With PBEsol on r2SCAN+rVV10 geometries, we obtain for rutile-structured TiO₂ with 2 aluminum substituted for titanium and 1 missing oxygen atom per 16 formula units (most energetically favorable configuration examined, (101) film epitaxially constrained to the SnO₂ lattice, symmetry P1, ideal rutile parent-cell axes) (remark: not checked against measurements; the rutile cell can't hold a distortion that may lower it; for one orientation of the dopants) a mean Born effective charge Z*_aa of O of -2.47 e, a ⟨Z*_bb⟩ of O of -2.48 e and a mean Born effective charge Z*_cc of O of -3.26 e.
With PBEsol on r2SCAN+rVV10 geometries, we obtain for anatase TiO2 with 5 Ge for Ti in 8 formula units (one quasi-random cell, stress-free, space group P2, the ideal anatase cell's axes a ≤ b) (remark: not checked against measurements) a mean Born effective charge Z*_aa of O of -2.43 e, a ⟨Z*_bb⟩ of O of -2.43 e and a mean Born effective charge Z*_cc of O of -2.28 e.
Calculations on perovskite-phase SrTiO₃ with 1 scandium and 1 tantalum co-substituted for titanium in every 8 formula units (minimum-energy configuration among those sampled, fully optimized, P1 symmetry, a ≤ b ≤ c in pseudocubic notation) with PBEsol on r2SCAN+rVV10 geometries (remark: not checked against measurements; functionals give different space groups) yield a mean Born effective charge Z*_aa of O of -3.09 e, a ⟨Z*_bb⟩ of O of -3.09 e and a mean Born effective charge Z*_cc of O of -2.96 e.
Calculations on SrHfO₃ in its perovskite form (Pnma phase, (001) film biaxially strained by +2%, pseudocubic setting with a ≤ b) with PBEsol on r2SCAN+rVV10 geometries (remark: not checked against measurements) yield a mean Born effective charge Z*_aa of O of -2.73 e, a ⟨Z*_bb⟩ of O of -2.73 e and a mean Born effective charge Z*_cc of O of -2.75 e.
Calculations on La-doped anatase TiO₂ with 1 La on the Ti sublattice and 1 H at interstitial sites per 8 f.u. (lowest-energy configuration found, zero stress, space group P1, axes of the ideal anatase cell with a ≤ b) with PBEsol on r2SCAN+rVV10 geometries (remark: not checked against measurements) yield a mean Born effective charge Z*_aa of O of -3.04 e, a ⟨Z*_bb⟩ of O of -2.80 e, a mean Born effective charge Z*_cc of O of -2.69 e, a mean Born effective charge Z*_aa of H of 0.96 e, a ⟨Z*_bb⟩ of H of 0.30 e and a mean Born effective charge Z*_cc of H of 0.37 e.
Calculations on Ruddlesden-Popper Ca3Hf2O7 (stress-free, space group Cmc21, the ideal Ruddlesden-Popper cell's axes a ≤ b) with PBEsol on r2SCAN+rVV10 geometries (remark: not checked against measurements) yield a mean Born effective charge Z*_aa of O of -2.60 e, a ⟨Z*_bb⟩ of O of -2.60 e and a mean Born effective charge Z*_cc of O of -2.52 e.
Calculations on perovskite PbTiO3 ((001) film at -1% biaxial strain, space group P4mm, pseudocubic axes a ≤ b) with PBEsol on r2SCAN+rVV10 geometries (remark: not checked against measurements; functionals give different space groups) yield a mean Born effective charge Z*_aa of O of -3.33 e, a ⟨Z*_bb⟩ of O of -3.33 e and a mean Born effective charge Z*_cc of O of -3.01 e.
Calculations on a SrTiO₃-based perovskite alloy with 6 La on the Sr sublattice and 6 Al on the Ti sublattice per 8 formula units (one quasi-random cell, stress-free, space group Ama2, pseudocubic axes a ≤ b ≤ c) with PBEsol on r2SCAN+rVV10 geometries (remark: not checked against measurements) yield a mean Born effective charge Z*_aa of O of -2.59 e, a ⟨Z*_bb⟩ of O of -2.57 e and a mean Born effective charge Z*_cc of O of -2.57 e.
With PBEsol on r2SCAN+rVV10 geometries, we obtain for a (100) superlattice of rutile TiO2 and SnO2 (5 and 1 cation planes in turn, stress-free, space group P2/m, the ideal rutile cell's axes) (remark: not checked against measurements; the rutile cell can't hold a distortion that may lower it) a mean Born effective charge Z*_aa of O of -2.89 e, a ⟨Z*_bb⟩ of O of -2.96 e and a mean Born effective charge Z*_cc of O of -3.55 e.
With PBEsol on r2SCAN+rVV10 geometries, we obtain for Sr-doped rutile TiO₂ with 1 Sr replacing Ti and 2 interstitial H per 8 formula units (lowest-energy configuration found, relaxed to zero stress, space group Cm, parent rutile axes with a ≤ b) (remark: not checked against measurements; the rutile cell is partly reconstructed) a mean Born effective charge Z*_aa of O of -2.53 e, a ⟨Z*_bb⟩ of O of -2.67 e, a mean Born effective charge Z*_cc of O of -2.90 e, a mean Born effective charge Z*_aa of H of 0.63 e, a ⟨Z*_bb⟩ of H of 0.44 e and a mean Born effective charge Z*_cc of H of 0.31 e.
Calculations on anatase TiO₂:Al,Cl (2 Al replacing Ti, 2 Cl replacing O, 8-formula-unit cell) (minimum-energy configuration among those examined, no residual stress, sp. gr. P1̄, anatase parent-cell axes (a ≤ b)) with PBEsol on r2SCAN+rVV10 geometries (remark: not checked against measurements) yield a mean Born effective charge Z*_aa of O of -2.88 e, a ⟨Z*_bb⟩ of O of -2.64 e, a mean Born effective charge Z*_cc of O of -1.92 e, a mean Born effective charge Z*_aa of Cl of -0.46 e, a ⟨Z*_bb⟩ of Cl of -1.77 e and a mean Born effective charge Z*_cc of Cl of -1.34 e.
Calculations on KNbO₃ in its perovskite form (equilibrium R3m lattice, pseudocubic axes a, b, c from shortest to longest) with PBEsol on r2SCAN+rVV10 geometries (remark: not checked against measurements; one mode may be slightly unstable) yield a mean Born effective charge Z*_aa of O of -3.05 e, a ⟨Z*_bb⟩ of O of -3.05 e and a mean Born effective charge Z*_cc of O of -3.05 e.
Calculations on anatase TiO₂:Ba,F (1 Ba replacing Ti, 2 F replacing O, 16-formula-unit cell) (minimum-energy configuration among those examined, no residual stress, sp. gr. P4̄m2, anatase parent-cell axes (a ≤ b)) with PBEsol on r2SCAN+rVV10 geometries (remark: not checked against measurements) yield a mean Born effective charge Z*_aa of O of -3.09 e, a ⟨Z*_bb⟩ of O of -3.09 e, a mean Born effective charge Z*_cc of O of -2.85 e, a mean Born effective charge Z*_aa of F of -2.22 e, a ⟨Z*_bb⟩ of F of -2.22 e and a mean Born effective charge Z*_cc of F of -0.87 e.
With PBEsol on r2SCAN+rVV10 geometries, we obtain for Ga-doped anatase TiO₂ with 2 Ga on the Ti sublattice and 2 H at interstitial sites per 8 f.u. (lowest-energy configuration found, zero stress, space group P21, axes of the ideal anatase cell with a ≤ b) (remark: not checked against measurements) a mean Born effective charge Z*_aa of O of -2.96 e, a ⟨Z*_bb⟩ of O of -2.96 e, a mean Born effective charge Z*_cc of O of -2.37 e, a mean Born effective charge Z*_aa of H of 0.86 e, a ⟨Z*_bb⟩ of H of 0.86 e and a mean Born effective charge Z*_cc of H of 0.39 e.
With PBEsol on r2SCAN+rVV10 geometries, we obtain for anatase TiO₂:Mg,F (1 Mg replacing Ti, 2 F replacing O, 8-formula-unit cell) (configuration: lowest energy found, stress: zero, space group: Cm, axes: ideal anatase with a ≤ b) (remark: not checked against measurements) a mean Born effective charge Z*_aa of O of -3.09 e, a ⟨Z*_bb⟩ of O of -2.74 e, a mean Born effective charge Z*_cc of O of -2.64 e, a mean Born effective charge Z*_aa of F of -1.41 e, a ⟨Z*_bb⟩ of F of -1.92 e and a mean Born effective charge Z*_cc of F of -1.34 e.
Calculations on a (111) superlattice of perovskite SrTiO3 and LaAlO3 (1 and 1 cation planes in turn, stress-free, space group I-4, pseudocubic axes a ≤ b ≤ c) with PBEsol on r2SCAN+rVV10 geometries (remark: not checked against measurements; its symmetry isn't settled) yield a mean Born effective charge Z*_aa of O of -2.68 e, a ⟨Z*_bb⟩ of O of -2.68 e and a mean Born effective charge Z*_cc of O of -2.73 e.
With PBEsol on r2SCAN+rVV10 geometries, we obtain for a superlattice built from repeated rutile TiO₂/ZrO₂ (001) bilayers (layers alternately 3 and 3 cation planes thick, stress-free, space group Amm2, a ≤ b in the ideal rutile setting) (remark: not checked against measurements) a mean Born effective charge Z*_aa of O of -2.88 e, a ⟨Z*_bb⟩ of O of -2.88 e and a mean Born effective charge Z*_cc of O of -3.44 e.
With PBEsol on r2SCAN+rVV10 geometries, we obtain for Ruddlesden-Popper Ba3Ti2O7 ((001) film at +2% biaxial strain, space group Fmm2, the ideal Ruddlesden-Popper cell's axes a ≤ b) (remark: not checked against measurements) a mean Born effective charge Z*_aa of O of -2.75 e, a ⟨Z*_bb⟩ of O of -2.75 e and a mean Born effective charge Z*_cc of O of -2.82 e.
With PBEsol on r2SCAN+rVV10 geometries, we obtain for Ruddlesden-Popper Ba4Zr3O10 (stress-free, space group I4/mmm, the ideal Ruddlesden-Popper cell's axes a ≤ b) (remark: not checked against measurements) a mean Born effective charge Z*_aa of O of -2.86 e, a ⟨Z*_bb⟩ of O of -2.86 e and a mean Born effective charge Z*_cc of O of -2.86 e.
Calculations on a (110) superlattice of rutile TiO2 and HfO2 (1 and 3 cation planes in turn, stress-free, space group Pm, the ideal rutile cell's axes a ≤ b) with PBEsol on r2SCAN+rVV10 geometries (remark: not checked against measurements) yield a mean Born effective charge Z*_aa of O of -2.70 e, a ⟨Z*_bb⟩ of O of -2.70 e and a mean Born effective charge Z*_cc of O of -3.10 e.
Calculations on a CaTiO₃-based perovskite alloy with 6 Y on the Ca sublattice and 6 Al on the Ti sublattice per 8 formula units (single SQS, zero stress, space group Pm, pseudocubic axes a ≤ b ≤ c) with PBEsol on r2SCAN+rVV10 geometries (remark: not checked against measurements) yield a mean Born effective charge Z*_aa of O of -2.41 e, a ⟨Z*_bb⟩ of O of -2.44 e and a mean Born effective charge Z*_cc of O of -2.39 e.
With PBEsol on r2SCAN+rVV10 geometries, we obtain for rutile-phase TiO₂ containing 1 Dy in place of Ti and 1 F in place of O per 8 formula units (lowest-energy configuration found, relaxed to zero stress, space group Cm, parent rutile axes with a ≤ b) (remark: not checked against measurements) a mean Born effective charge Z*_aa of O of -2.83 e, a ⟨Z*_bb⟩ of O of -2.83 e, a mean Born effective charge Z*_cc of O of -3.31 e, a mean Born effective charge Z*_aa of F of -1.55 e, a ⟨Z*_bb⟩ of F of -1.55 e and a mean Born effective charge Z*_cc of F of -2.00 e.
Calculations on anatase TiO₂:P,N (1 P replacing Ti, 1 N replacing O, 8-formula-unit cell) (lowest-energy configuration found, zero stress, space group P1, axes of the ideal anatase cell with a ≤ b) with PBEsol on r2SCAN+rVV10 geometries (remark: not checked against measurements) yield a mean Born effective charge Z*_aa of O of -2.99 e, a ⟨Z*_bb⟩ of O of -2.86 e, a mean Born effective charge Z*_cc of O of -2.60 e, a mean Born effective charge Z*_aa of N of -4.17 e, a ⟨Z*_bb⟩ of N of -1.19 e and a mean Born effective charge Z*_cc of N of -3.25 e.
With PBEsol on r2SCAN+rVV10 geometries, we obtain for anatase TiO₂:Ta,N (1 Ta replacing Ti, 1 N replacing O, 16-formula-unit cell) (lowest-energy config. found, stress = 0, SG Pm, ideal anatase axes a ≤ b) (remark: not checked against measurements) a mean Born effective charge Z*_aa of O of -3.33 e, a ⟨Z*_bb⟩ of O of -3.21 e, a mean Born effective charge Z*_cc of O of -2.86 e, a mean Born effective charge Z*_aa of N of -1.14 e, a ⟨Z*_bb⟩ of N of -6.75 e and a mean Born effective charge Z*_cc of N of -3.45 e.